Computed values

Formula  Space group  Theory  Splitting between the top valence band and the next same-spin band [eV]
pyrochroite Mn(OH)2  P-3m1  r2SCAN+U+rVV10  0.00
K2CuCdF6  P4/mmm  r2SCAN  1.42